First-principles data

GaAl2InP3As [Amm2]; AM05; alloy formation enthalpy from the Amm2 parent compounds InGa3P3As and InAl3P3As -1.699 meV atom⁻¹
Pt3V [Pm-3m], [001] axis strained by +3%, remaining dimensions unchanged; HSE06 hybrid DFT (remark: without LO-TO splitting); highest phonon wavenumber at q = 0 (without LO–TO splitting) 189 cm-1